Simulation summary

trigonal Ga4NP2Sb (No. 156) by hybrid DFT (HSE06) -> DOS near E_F (about ±0.2 eV) 0.064 states/eV per atom
tetragonal Au5Cu4(001) surface (No. 139), 5.5-Å-thick slab by DFT (r2SCAN) (remark: doubtful) -> DOS near E_F (about ±0.2 eV) 0.292 states/eV per atom
Rb2TcCl2I4 (C2/m), (110) surface, 12.2 Å film by DFT-PBEsol -> DOS near E_F (about ±0.2 eV) 1.239 states/eV per atom
Pd2SnY, film with its surfaces parallel to the (110) planes, around 7 angstroms thick, outermost palladium swapped out for gold by TASK -> DOS near E_F (about ±0.2 eV) 0.364 states/eV per atom
tetragonal Co4Ga3Ta(100) surface (No. 139), 10.2-Å-thick slab by r²SCAN+rVV10 -> DOS near E_F (about ±0.2 eV) 0.463 states/eV per atom, spin polarization near E_F -8.48 %, largest atomic spin magnetic moment 1.281 Bohr magnetons
tetragonal Al3Pt4Zn(100) surface (No. 139), 4.0-Å-thick slab by hybrid DFT (HSE06) (remark: doubtful) -> DOS near E_F (about ±0.2 eV) 0.313 states/eV per atom
LaIrIn4 (Pmma), (001) surface, 22.3 Å film by DFT (r2SCAN) -> DOS near E_F (about ±0.2 eV) 0.294 states/eV per atom
trigonal Co3NiRh2(11-20) surface (No. 156), 3.9-Å-thick slab by DFT-PBEsol -> DOS near E_F (about ±0.2 eV) 1.592 states/eV per atom, spin polarization near E_F -30.97 %, largest atomic spin magnetic moment 1.994 Bohr magnetons
Pd2Ni2AgIn5 (P3m1), (11-20) surface, 6.6 Å film by optPBE-vdW (remark: doubtful) -> DOS near E_F (about ±0.2 eV) 0.606 states/eV per atom
BaMg2AuAg (I4mm) by hybrid DFT (HSE06) -> DOS near E_F (about ±0.2 eV) 0.438 states/eV per atom
cubic RhSn2(110) surface (No. 225), 11.2-Å-thick slab by DFT-PBEsol (remark: doubtful) -> DOS near E_F (about ±0.2 eV) 0.504 states/eV per atom
Fe4Co3PtNi2 (P4mm), (110) surface, 4.0 Å film by hybrid DFT (HSE06) -> DOS near E_F (about ±0.2 eV) 0.193 states/eV per atom, spin polarization near E_F -13.27 %, largest atomic spin magnetic moment 3.385 Bohr magnetons
orthorhombic La2NiSb(010) surface (No. 62), 11.2-Å-thick slab by DFT (r2SCAN) -> DOS near E_F (about ±0.2 eV) 0.800 states/eV per atom
tetragonal SnTe3(101) surface (No. 129), 8.3-Å-thick slab by DFT-PBEsol (remark: doubtful) -> DOS near E_F (about ±0.2 eV) 0.384 states/eV per atom
tetragonal Pt3Rh (No. 123) by DFT (r2SCAN) -> DOS near E_F (about ±0.2 eV) 1.758 states/eV per atom, Fermi-surface average of v_F 3.395 10⁵ m/s
hexagonal In3Mg4(0001) surface (No. 176), 10.6-Å-thick slab by HISS (remark: doubtful) -> DOS near E_F (about ±0.2 eV) 0.251 states/eV per atom
tetragonal SnTiZr (No. 139) by hybrid DFT (HSE06) -> DOS near E_F (about ±0.2 eV) 0.409 states/eV per atom, spin polarization near E_F -16.43 %, largest atomic spin magnetic moment 1.034 Bohr magnetons
Y3C2 (R-3m), (11-20) surface, 3.6 Å film by r²SCAN+SOC -> DOS near E_F (about ±0.2 eV) 0.563 states/eV per atom
tetragonal As4La5S(110) surface (No. 139), 6.1-Å-thick slab by DFT (r2SCAN) -> DOS near E_F (about ±0.2 eV) 0.318 states/eV per atom
CoPdSb2 (P-3m1), (10-10) surface, 17.1 Å film by DFT (r2SCAN) -> DOS near E_F (about ±0.2 eV) 0.590 states/eV per atom
tetragonal Pd4RhZn5(101) surface (No. 123), 5.9-Å-thick slab by DFT (r2SCAN) -> DOS near E_F (about ±0.2 eV) 0.360 states/eV per atom
monoclinic Ba6IrO2(010) surface (No. 12), 4.4-Å-thick slab by hybrid DFT (HSE06) -> DOS near E_F (about ±0.2 eV) 0.596 states/eV per atom
orthorhombic Rh3V2(110) surface (No. 71), 6.5-Å-thick slab by DFT (r2SCAN) -> DOS near E_F (about ±0.2 eV) 0.848 states/eV per atom
orthorhombic In2Pd3Sb(110) surface (No. 63), 12.2-Å-thick slab by hybrid DFT (HSE06) -> DOS near E_F (about ±0.2 eV) 0.364 states/eV per atom